DFT results

## (11-20)-oriented ordered In0.25Ga0.75P surface (space group P3m1, no. 156), d_slab = 9.9 Å
DFT (PBE) results
ionization potential: 5.4 eV

## ordered In0.25Ga0.75Se (space group P21/m, no. 11), nanosheet, 2 ML
PBE+D3(BJ) results
ionization potential: 5.6 eV

## SrS, (001) slab, ~12 Å thick
revPBE results
ionization potential: 4.5 eV

## tetragonal LaVO4 (space group I41/amd), (100) surface, 11.3 Å film
WC results
ionization potential: 6.9 eV

## alpha-GeTe (space group R3m), (11-20) surface, 4.2 Å film
PBE0@PBE results
ionization potential: 5.0 eV

## 1T-SnSSe, nanosheet, 4 ML
PBE+D3(BJ) results
remark: doubtful
ionization potential: 6.3 eV

## (0001)-oriented alpha-Rh2O3 surface, d_slab = 9.4 Å
DFT (PBE) results
ionization potential: 5.0 eV

## (11-20)-oriented Al2InP2As surface (space group P3m1, no. 156), d_slab = 8.0 Å
HSEsol results
ionization potential: 6.0 eV